Computed values

compound & system & functional & remark & integrated s spin density within the atom's PAW sphere [electrons] & p contribution to the atom's net spin in its projector augmented-wave (PAW) sphere [electrons] & d-orbital spin population in the atom's PAW sphere [electrons] \\
\hline
amorphous InGaZnO4 of low density (5.53 g/cm³) & Ga atom (neighbours O at 1.83, 1.83, 1.84 and 1.85 Å; nearest metal In at 3.04 Å; 4.77 Å from the defect) at an O vacancy (charge +1; the missing O was bonded to 1 Ga and 2 Zn; nearest metals Ga at 1.6 Å, Zn at 1.9 Å, Ga at 3.0 Å, Zn at 3.2 Å and Ga at 3.7 Å) & r2SCAN & a learned potential made the glass; this form is never the stable one in HSE06 & 0.001 & 0.001 & 0.001 \\